First-principles data

3C-SiC, migration of the Te$_{\mathrm{Si}}$–V$_{\mathrm{Si}}$ pair, path: the lowest for long-range travel, charge +1 by r²SCAN (remark: a rival form or path lies close; not checked against measurements) => migration volume (positive if pressure raises the barrier) 12.6 Å³, slope of the migration barrier with tensile biaxial strain in the (001) plane (minimum over orientations) -359 meV/%, slope of the migration barrier with tensile biaxial strain in the (001) plane (maximum over orientations) -91 meV/%, slope of the migration barrier with tensile strain under uniaxial stress along [110] (minimum over orientations) -191 meV/%, slope of the migration barrier with tensile strain under uniaxial stress along [110] (maximum over orientations) 19 meV/%
zinc-blende GaAs [F-43m], Pt migration by the interstitial mechanism, path: the lowest for long-range travel, charge 0 by r²SCAN (remark: this method missed its lab check) => migration volume (positive if pressure raises the barrier) -1.6 Å³, slope of the migration barrier with tensile biaxial strain in the (001) plane (minimum over orientations) 5 meV/%, slope of the migration barrier with tensile biaxial strain in the (001) plane (maximum over orientations) 15 meV/%, slope of the migration barrier with tensile strain under uniaxial stress along [110] (minimum over orientations) -13 meV/%, slope of the migration barrier with tensile strain under uniaxial stress along [110] (maximum over orientations) 28 meV/%
rhombohedral LaAlO$_3$ [R$\bar{3}$c], Ga$_{\mathrm{i}}$ migration, path: the lowest for long-range travel along one line, charge +3 by GGA-PBEsol (remark: rough, as the host's stress is far from linear; a rival form or path lies close; not checked against measurements) => migration volume (positive if pressure raises the barrier) 4.8 Å³, slope of the migration barrier with tensile biaxial strain in the (001) plane -237 meV/%, slope of the migration barrier with tensile strain under uniaxial stress along [100] (minimum over orientations) -288 meV/%, slope of the migration barrier with tensile strain under uniaxial stress along [100] (maximum over orientations) 165 meV/%
α-CaF$_2$, Hf$_{\mathrm{i}}$ migration, path: the lowest for long-range travel, charge +2 by GGA-PBEsol (remark: a rival form or path lies close; not checked against measurements) => migration volume (positive if pressure raises the barrier) 12.1 Å³